Calculated properties

crystal & space group & method & bulk modulus B [GPa] \\
\hline
Pb$_2$CrVO$_7$F & P2$_1$ & r2SCAN+U & 40 \\